Crystal; Space group; Case; Theory; Remark; Result; experiment
Ba3SrBi2; Immm; (100) surface, 8.0 Å film; PBEsol; -; surface formation energy 0.61 J/m2; -
2H-GaP; -; (10-10) face, 13.2 Å film; PBEsol; doubtful: it includes the strain energy of another functional's geometry; surface formation energy 0.76 J/m2; GaP (zinc-blende, F-43m): surface energy 1.9 J/m² ((110) face)
AuAgSn2; P-3m1, No. 164; (10-10) face, 3.7 Å film; PBE; -; work function 4.30 eV; -
Hf2Se3Te; P3m1, No. 156; As replacing Se (As(Se)) (site 3 of 3), 1 in 12; PBE+D3(BJ); -; density of electronic states g(E) within roughly 0.4 eV on either side of the Fermi level 0.226 states/eV per atom; -